Computed values

Ca1 Ni4 O8 [No. 166]; HISS; computed band gap 2.29 eV
ordered Sn2Se1.5S1.5 [No. 10]; HSE12s; computed band gap 0.00 eV